Computed values

- 4H-SiC (space group P63mc), S on C's site next to a vacancy of Si, 4H polytype, charge +1, spin 3/2, on the hexagonal site of Si and the quasi-cubic site of C, about Cs symmetry, nucleus: C with 3 Si at 1.84 to 1.85 Å, with the most spin, mean of 3 alike: r2SCAN on HSE06 geometries (remark: a state with opposed spins is lower; the ground state is unsure; in a test radical the isotropic part was over 25% off the all-electron value) carbon-13 contact hyperfine coupling 52.0 MHz, dipolar ¹³C hyperfine coupling constant T (A∥ = a$_{iso}$ + 2T) 21.6 MHz